Compound, Space group, System, Theory, Remark, "Segregation energy to the dislocation with E_F at VBM + 0.23 eV, sign chosen so that positive means attraction [eV]", "Segregation energy to the dislocation with E_F at VBM + 0.93 eV, sign chosen so that positive means attraction [eV]"
cubic elemental silicon, "Fd-3m, no. 227", "F interstitial at the Lomer dislocation, Burgers vector 1/2⟨110⟩, line along ⟨110⟩, glide plane (001), core structure: 5/7 ring, one defect per 15.4 Å of line", HSE06 on r2SCAN geometries, the same calculation in r2SCAN missed its lab check; the crystal between the cell's cores is strongly sheared, 1.19, 1.40